Computed values

## 4H-SiC, doped with 10^20.5 cm⁻³ Al, grown at 2200 °C with anion share 1 and 10^−0.5 bar of hydrogen
Our DFT code (r²SCAN) results
remark: hydrogen from H2 or its compound with the anion, whichever gives it the lower chemical potential; in holes, at the solubility limit
log10 of the doping limit per cubic centimeter: 20.65

## SnSe, doped with 10^19.3 cm⁻³ Na, grown at 300 °C with anion share 1
VASP (PBEsol with hybrid band edges) results
remark: in holes, at the solubility limit
log10 of the doping limit per cubic centimeter: 19.42

## WS2 with 10^15.8 titanium dopant atoms per cubic centimetre, synthesized at 1100 °C with the anion share set to 0.7
VASP (PBEsol) results
remark: in holes, at the solubility limit
log10 of the doping limit per cubic centimeter: 18.58

## B-doped diamond (C) with a dopant concentration of 10^19.4 cm⁻³, annealed at 575 °C after growth at 1700 °C and a hydrogen pressure of 10^−3 bar
VASP (PBEsol with hybrid band edges) results
remark: hydrogen from H2 or its compound with the anion, whichever gives it the lower chemical potential; in holes, at the solubility limit
log10 of the doping limit per cubic centimeter: 17.76

## ZnTe with 10^16.9 copper dopant atoms per cubic centimetre, synthesized at 520 °C with the anion share set to 1
Our DFT code (r²SCAN) results
remark: in holes, at the solubility limit
log10 of the doping limit per cubic centimeter: 20.15

## GaSe with 10^17 cadmium dopant atoms per cubic centimetre, synthesized at 650 °C with the anion share set to 1
VASP (PBEsol) results
remark: in holes, at the solubility limit
log10 of the doping limit per cubic centimeter: 17.45

## GaAs with 10^20.45 zinc dopant atoms per cubic centimetre, synthesized at 900 °C with the anion share set to 0.65
HSE (33% exact exchange) defect energies in mass action results
remark: in holes, at the solubility limit
log10 of the doping limit per cubic centimeter: 20.18

## SnS grown in a hydrogen ambient (10^−2.5 bar, 400 °C, anion share 1) with Li at a doping level of 10^19 cm⁻³ and given a post-growth anneal at 275 °C
HSE (33% exact exchange) defect energies in mass action results
remark: hydrogen from H2 or its compound with the anion, whichever gives it the lower chemical potential; in holes, at the solubility limit
log10 of the doping limit per cubic centimeter: 19.68